DFT results

At the r²SCAN+rVV10 level, a neutral V_S center in orthorhombic Rb2MnS2 (Ibam, No. 72) (30-atom cell, from the pure elements) (remark: not the ground state; doubtful: it includes the strain energy of another functional's geometry) shows a formation energy of 4.65 eV. At the PBE level, a neutral Al_Ir center in orthorhombic Ru2IrCuAl4 (Pmmm, No. 47) (32-atom cell) shows a density of states within about 0.4 eV of the Fermi level of 0.324 states/eV per atom. According to B3LYP, monoclinic Al5InP2As3Sb (Cm, No. 8) has a calculated band gap of 2.15 eV. At the r2SCAN level, orthorhombic MgZn3F8 (Immm, No. 71) shows a calculated band gap of 4.90 eV. According to PBEsol, cubic La4PN3 (Pm-3m, No. 221) has a calculated band gap of 0.00 eV. At the PBEsol level, C substituting for B in Ni2B (I4/mcm) (1 in 8) shows a density of states within about 0.4 eV of the Fermi level of 0.595 states/eV per atom. According to PET-OMat-S (machine-learned potential), a Hg_Na center in soda niter (sodium nitrate) (1 in 8) has a substitution energy of 4.15 eV. According to SCAN, cubic Cd7Ag (Fm-3m, No. 225) has a density of states within about 0.4 eV of the Fermi level of 0.351 states/eV per atom. At the PBEsol level, GaFe3O6 (R3) shows a formation energy of -1.40 eV per atom. At the PBEsol level, ullmannite nickel antimony sulfide (001) (11.7 Å film) shows a density of states within about 0.2 eV of the Fermi level of 0.440 states/eV per atom. At the PBE level, orthorhombic MnFeNi2 (110) (Pmmm, No. 47) (8.3 Å film) shows a mean distance to the nearest neighbour of 2.422 Å, a distance between the film's outermost nuclei of 6.649 Å and a shortest distance between two atoms of 2.390 Å. According to HSE06@PBE, a N_O center (site 7 of 8) in monoclinic SnSiO4 (P21, No. 4) (1 in 16) has a calculated gap between filled and empty levels of 2.870 eV, a net spin moment of the cell of 1 μB and a largest spin moment on one atom of 0.288 μB. According to PBE, the (110) surface of 3C-SiC (F-43m) (4.6 Å film, hydrogen-capped) has a calculated smallest direct gap of 2.875 eV. When bulk SiC (3C, F-43m) is measured, the smallest direct gap is 6.0 eV (298 K). At the EAM (force field) level, aluminum shows a bulk modulus of 78 GPa. In the lab, it shows a bulk modulus of 76 GPa (polycrystal, average value). According to PBE, orthorhombic TiWGe2Si2 (110) (F222, No. 22) (4.1 Å film) has a calculated band gap of 0.00 eV. According to PET-OMAD-S (machine-learned potential), a Zn_Al center (site 2 of 4) in orthorhombic TiTaAl4 (Amm2, No. 38) (1 in 24) has a substitution energy of 0.03 eV. According to PBEsol, monoclinic Ga2AlP2As (Cm, No. 8) has a formation energy of -0.42 eV per atom. According to PBE+D3(BJ), a two-dimensional (2D) nanosheet of rhombohedral niobium disulfide (R-3m, No. 166) (1 layer) has a cleavage energy of 0.52 J/m². At the LDA level, Sn3SiGeC3 (P3m1) shows a volume of 16.6 Å³ per atom. According to rev-vdW-DF2, monoclinic ZrSn2Se6 (C2/m, No. 12) has a volume of 26.2 Å³ per atom. According to PBE, monoclinic Hf3Zr2TiN6 (100) (C2/m, No. 12) (9.5 Å film) has a density of states within about 0.2 eV of the Fermi level of 0.429 states/eV per atom. According to r2SCAN, rhombohedral Cd5S4Se (R3m, No. 160) has a calculated widest gap near the Fermi level of 1.185 eV and a calculated gap between filled and empty levels of 1.185 eV. At the PBEsol level, tetragonal PtCuAl4 (101) (P4/mmm, No. 123) (6.7 Å film) shows a surface energy of 1.30 J/m². According to PBE, a neutral V_Mo center in hexagonal HfMoS4 (P-6m2, No. 187) (24-atom cell) has a density of states within about 0.4 eV of the Fermi level of 0.355 states/eV per atom. At the PBEsol level, tetragonal SnGeO4 (100) (P-421m, No. 113) (9.2 Å film) shows an electron affinity of 6.31 eV. At the PBEsol level, cubic Ge7C (P-43m, No. 215) shows a density of states within about 0.4 eV of the Fermi level of 0.127 states/eV per atom and an energy of mixing from C and Ge in the Fd-3m structure of 306.9 meV/atom. At the PBE level, a Zn_Al center (site 2 of 5) in orthorhombic Ti4CoAl7 (Pmmm, No. 47) (7.14% Zn) (remark: not the ground state) shows a lattice constant a of 3.880 Å, a lattice constant b of 3.982 Å, a lattice constant c of 11.93 Å, a mean distance from the doped site to its 12 nearest neighbours of 2.810 Å and a change in volume per atom of -0.400 %. According to r²SCAN+D3(BJ), a two-dimensional (2D) nanosheet of monoclinic Sb4SeTe5 (P2/m, No. 10) (1 layer) has a formation energy of -0.10 eV per atom. At the LDA level, monoclinic Y2Sc3N5 (100) (C2/m, No. 12) (19.0 Å film) shows an ionization potential of 2.93 eV. At the rVV10 level, rhombohedral BiSbSe2Te (R3m, No. 160) shows a hole mass (harmonic mean over directions) of 0.153 m_e, a shear modulus (Hill average) of 21.55 GPa, a Young's modulus (Hill average) of 54.40 GPa, an elastic constant C11 of 76.49 GPa and an elastic constant C12 of 24.68 GPa. At the optB88-vdW level, Cr substituting for Mo in MoSSe (P-3m1) (under -3% of biaxial strain in the (0001) plane (on the ordered crystal's own axes), 1 in 8) (remark: doubtful: it includes the strain energy of another functional's geometry) shows a substitution energy of 0.54 eV. At the r²SCAN+D3(BJ) level, tetragonal Hf2Pd (100) (I4/mmm, No. 139) (8.2 Å film) shows a density of states within about 0.2 eV of the Fermi level of 0.674 states/eV per atom.